Computed values

Compound, Symmetry, Case, Theory, Calculated bandgap energy [eV], experiment
NbMo5Pt2, P-4m2, -, HSE06, 0.00, -
silica, C2/m, -, r2SCAN+D3(BJ), 6.89, "SiO2 (amorphous, fused silica): band gap 8.9 eV"
InAlN2, I-42d, -, r2SCAN+rVV10, 1.81, "Al0.5In0.5N (alloy, wurtzite, P63mc): optical gap 2.56 eV (film, sputtered on sapphire, degenerate n-type 10^20-10^21 cm-3, Burstein-Moss shifted)"
epsilon-tantalum nitride, P-62m, -, HISS+SOC, 0.00, "band gap 0 eV (ε, hexagonal, a metal, no gap)"
TaRu4CN4, P3m1, -, mBEEF, 0.00, -
kesterite-type CZTSe, -, under uniaxial strain of -2% in the [001] direction, HSE06, 0.75, "unstrained Cu2ZnSnSe4 (tetragonal, I-4): band gap 1.0 eV"
Cs3Au2Cl, Immm, -, HSE06, 3.07, -
Cs2KRbAu4Se4, Imm2, under uniaxial strain of +2% in the [100] direction, HSE06, 2.62, -